Computed values

Sc-doped antipolar orthorhombic Pbca ZrO<sub>2</sub> with 12.5% Sc on the cation sites and 3.12% charge-compensating O vacancies on the O sites (clamped to the polar phase's (001) plane at -2% biaxial strain, in its own lowest orientation, one quasi-random Zr28Sc4O62 cell) was studied in r2SCAN+rVV10, where its effective coordination number of Sc equals 6.4, its mean bond length of Sc equals 2.136 Å, its effective coordination number of Zr equals 6.6, its mean bond length of Zr equals 2.136 Å, its effective coordination number of O equals 3.4 and its mean bond length of O equals 2.136 Å.